Simulation summary

Compound & Space group & Case & Functional & Result \\
\hline
SnHfZnMgO6 & #146 & [0001] axis strained uniaxially by +1.2% & HSE06@PBE & calculated Eg^dir 5.064 eV \\
Mg6S2Se3Te & #156 & - & LDA & bulk elastic modulus 51 GPa \\